DFT results

When Tm2NiGe3 in Fmmm, No. 69 is calculated with PBE (remark: 4f levels left out), the calculated energy band gap is 0.00 eV.